DFT results

Compound; Case; Functional; Remark; Static k value perpendicular to the c-axis at fixed strain; κ33 (static, fixed strain)
wurtzite GaN with 37.5% Sc on the cation sublattice; σ = 0, single SQS configuration, Ga30Sc18N48; r2SCAN meta-GGA; not checked against measurements; 10.82; 13.48
wurtzite AlN with 8.33% Y on the cation sublattice; (0001) film, biaxial strain ε = -3%, one quasi-random cation arrangement in an Al44Y4N48 cell; r2SCAN meta-GGA; not checked against measurements; 8.14; 9.65
wurtzite GaN with 33.3% Gd on the cation sublattice; (0001) film, biaxial strain ε = +3%, one quasi-random cation arrangement in a Ga32Gd16N48 cell; r2SCAN+rVV10; not checked against measurements; 13.10; 16.81
wurtzite AlN with Ca on 16.7% of the cation sites and Ti on 16.7% of the cation sites; (0001) film at +3% biaxial strain, one quasi-random Al32Ca8Ti8N48 cell; DFT-LDA; not checked against measurements; 11.26; 14.25
wurtzite-type AlN with La substituting 25% of the cations in c-axis-oriented columns; fully relaxed Al36La12N48 supercell; r2SCAN+rVV10; -; 13.67; 14.06
Zn-Ta co-doped wurtzite AlN with 16.7% Zn and 8.33% Ta on the cation sites; σ = 0, single SQS configuration, Al36Zn8Ta4N48; r2SCAN meta-GGA; -; 8.99; 10.76
wurtzite GaN with 16.7% B on the cation sublattice; (0001) film, biaxial strain ε = -3%, one quasi-random cation arrangement in a Ga40B8N48 cell; DFT (PBEsol); not checked against measurements; 9.47; 11.84
Li-Ti co-doped wurtzite AlN with 4.17% Li and 8.33% Ti on the cation sites; σ = 0, single SQS configuration, Al42Ti4Li2N48; r2SCAN meta-GGA; -; 8.59; 10.53
wurtzite AlN with Ca on 16.7% of the cation sites and Hf on 16.7% of the cation sites; (0001) film at +3% biaxial strain, one quasi-random Al32Ca8Hf8N48 cell; DFT (PBEsol); not checked against measurements; 10.84; 14.66
wurtzite AlN; (0001) film at -2% biaxial strain; r2SCAN meta-GGA; not checked against measurements; 7.47; 8.84
wurtzite GaN with 50% Sc on the cation sublattice; (0001) film, biaxial strain ε = 0%, one quasi-random cation arrangement in a Ga24Sc24N48 cell; r2SCAN+rVV10; not checked against measurements; 11.09; 15.60
Zn-Nb co-doped wurtzite GaN with 16.7% Zn and 8.33% Nb on the cation sites; σ = 0, single SQS configuration, Ga36Zn8Nb4N48; DFT-LDA; not checked against measurements; 11.22; 12.68